[ωB97M-V//r²SCAN+rVV10] (111) surface of β-PbF₂, reaction Pb(C2H5)* + F* → Pb vacancy + PbF(C2H5)(g) at a top Pb atom (originally bonded to 7 F), lateral cell area of 1.35 nm² (remark: not checked against measurements; may include a rearrangement of the surface; the vacancy's form may be peculiar to r2SCAN+rVV10): desorption energy of the etch product = 2.20 eV
[RPBE//r²SCAN+rVV10] NiF2(110), reaction Ni(OCH3)* + F* → Ni vacancy + NiF(OCH3)(g) at a top Ni atom (originally bonded to 5 F), 1.20 nm² cell (remark: not checked against measurements): desorption energy of the etch product = 2.44 eV
[rev-vdW-DF2//r²SCAN+rVV10] fluorinated bixbyite In2O3(111), with 3.4 F per nm², reaction In(tfac)3* → In vacancy + In(tfac)3(g) (tfac = trifluoroacetylacetonate) at a top In atom (originally bonded to 3 O and 3 F), 1.78 nm² cell (remark: not checked against measurements; a state may be metastable): desorption energy of the etch product = 2.09 eV
[ωB97M-V//r²SCAN+rVV10] InF₃(01-12), reaction In(CF3COO)2* + F* → In vacancy + InF(CF3COO)2(g) at a top In atom (originally bonded to 6 F), lateral cell area of 1.17 nm² (remark: not checked against measurements; a state may be metastable): desorption energy of the etch product = 4.74 eV
[ωB97M-V//r²SCAN+rVV10] alpha-AlF₃ (01-12), 6-fold coordinated site, reaction Al(tfac)* + 2 F* → Al vacancy + AlF2(tfac)(g) (tfac = trifluoroacetylacetonate) at a top Al atom (originally bonded to 6 F), lateral cell area of 1.92 nm² (remark: not checked against measurements): desorption energy of the etch product = 5.95 eV
[rev-vdW-DF2//r²SCAN+rVV10] fluorinated m-ZrO₂(-111) with 18.0 F/nm², reaction Zr(OCH3)2* + 2 F* → Zr vacancy + ZrF2(OCH3)2(g) at a top Zr atom (originally bonded to 6 F; already out on the surface, 6.4 Å from its lattice site), with surface reconstruction, 1.33 nm² surface cell (remark: not checked against measurements; includes a rearrangement of the surface; the surface has many rebuilt forms, and lower ones may exist; the surface is metastable, as it has a lower form): desorption energy of the etch product = 2.34 eV
[ωB97M-V//r²SCAN+rVV10] GaF₃(01-12) (5-fold-coordinated site), reaction GaH* + 2 F* → Ga vacancy + GaHF2(g) at a top Ga atom (originally bonded to 5 F), lateral cell area of 2.01 nm² (remark: not checked against measurements; a state may be metastable): desorption energy of the etch product = 3.47 eV
[ωB97M-V//r²SCAN+rVV10] SrF₂(111), reaction SrBr* + F* → Sr vacancy + SrFBr(g) at a top Sr atom (originally bonded to 7 F), lateral cell area of 1.29 nm² (remark: not checked against measurements): desorption energy of the etch product = 6.72 eV
[rev-vdW-DF2//r²SCAN+rVV10] MgCl₂(10-14), reaction Mg(OH)2* → Mg vacancy + Mg(OH)2(g) at a top Mg atom (originally bonded to 5 Cl), lateral cell area of 1.56 nm² (remark: not checked against measurements): desorption energy of the etch product = 4.58 eV
[ωB97M-V//r²SCAN+rVV10] CuI(110), reaction Cu(PMe3)2* + I* → Cu vacancy + CuI(PMe3)2(g) at a top Cu atom (originally bonded to 3 I), lateral cell area of 1.52 nm² (remark: not checked against measurements; includes a rearrangement of the surface; the vacancy's form may be peculiar to r2SCAN+rVV10): desorption energy of the etch product = 3.08 eV
[RPBE//r²SCAN+rVV10] CuCl(110), reaction Cu(OH)* → Cu vacancy + Cu(OH)(g) at a top Cu atom (originally bonded to 3 Cl), 1.60 nm² cell (remark: not checked against measurements; the whole slab distorted, so it may not be the real surface): desorption energy of the etch product = 1.97 eV
[rev-vdW-DF2//r²SCAN+rVV10] HfF₄(-111), reaction Hf(hfac)3* + F* → Hf vacancy + HfF(hfac)3(g) at a top Hf atom (originally bonded to 6 F), lateral cell area of 1.78 nm² (remark: not checked against measurements; a state may be metastable): desorption energy of the etch product = 1.97 eV
[RPBE//r²SCAN+rVV10] HfF₄(100), reaction Hf(OH)* + 3 F* → Hf vacancy + HfF3(OH)(g) at a top Hf atom (originally bonded to 6 F), lateral cell area of 1.52 nm² (remark: not checked against measurements): desorption energy of the etch product = 1.07 eV
[RPBE//r²SCAN+rVV10] CoCl2(10-14) with one added CoCl2 unit, reaction Co(C2H5)* + Cl* → CoCl(C2H5)(g) at the added Co atom (originally bonded to 4 Cl), 1.49 nm² cell (remark: not checked against measurements; another spin state is close in energy; its electronic state is in doubt): desorption energy of the etch product = 0.83 eV
[r²SCAN+rVV10] LaCl3(10-10), reaction LaI2* + Cl* → La vacancy + LaClI2(g) at a top La atom (originally bonded to 8 Cl), 1.96 nm² cell (remark: not checked against measurements): desorption energy of the etch product = 5.07 eV
[rev-vdW-DF2//r²SCAN+rVV10] Y₂O₃ (bixbyite), (111) surface, no adsorbates, reaction Y(CH3COO)3* + 3 H* (on O) → Y vacancy holding 3 H + Y(CH3COO)3(g) at a top Y atom (originally bonded to 5 O), lateral cell area of 1.94 nm² (remark: not checked against measurements; a state may be metastable): desorption energy of the etch product = 5.92 eV